We ran r2SCAN on the (01-12) surface of Ba3CaRu2O9 (space group P-3m1) (ending in half a plane of O over BaRu) and found that its surface energy per unit area is 0.9 J m-2.
When the (11-20) surface of Sr3YFeO6 (space group R-3c) (ending in 2 Sr over 2 O) is calculated with r²SCAN+U, the surface energy per unit area is 1.0 J m-2.